Calculated properties

Within GGA-PBE, YInN2 [R-3m] is found to have an elastic constant C13 of 75.80 GPa, an elastic constant C33 of 281.4 GPa, an elastic constant C44 of 59.97 GPa, an isotropic Poisson ratio (VRH) of 0.286, a longitudinal sound speed in the polycrystalline material of 6.065 km/s and a S-wave velocity of the polycrystalline material of 3.321 km/s.
Within r²SCAN, TiNbC2 [P4/mmm] is found to have an elastic constant C13 of 117.7 GPa, an elastic constant C33 of 651.1 GPa, an elastic constant C44 of 196.7 GPa, an isotropic Poisson ratio (VRH) of 0.202, a longitudinal sound speed in the polycrystalline material of 9.578 km/s and a S-wave velocity of the polycrystalline material of 5.855 km/s.
WMoS2Se2 [P-6m2] was studied in PBE+D3(BJ), where its elastic constant C13 equals 12.08 GPa, its elastic constant C33 equals 68.04 GPa and its elastic constant C44 equals 22.74 GPa.
LiZn2 [P6/mmm] was studied in revPBE, where its elastic constant C13 equals 13.24 GPa, its elastic constant C33 equals 97.36 GPa, its elastic constant C44 equals 14.46 GPa, its isotropic Poisson ratio (VRH) equals 0.252, its longitudinal sound speed in the polycrystalline material equals 4.284 km/s and its S-wave velocity of the polycrystalline material equals 2.468 km/s.